r2SCAN+rVV10 predicts that a lone Hf ad-atom on Au(111) (remark: the adatom is metastable, as it's lower once it enters or rearranges the surface) has a shortest adatom–Au bond length at the global-minimum site of 2.52 Å, a h_ad at the global-minimum site (zero at the clean surface's outermost atom) of 1.64 Å, a Bader charge at the most stable site of 1.60 e and a magnitude of the adatom's Hirshfeld magnetic moment (spin only) at the lowest-energy site of 0.00 μ_B.